DFT results

DFT (r2SCAN) predicts that the (001) face of Pr₂Ni₂Sn (Immm, orthorhombic) (remark: on (001), next to Ni, Pr and Sn) has a final-state energy for N₂ dissociation onto adjacent sites (r2SCAN) of -1.15 eV.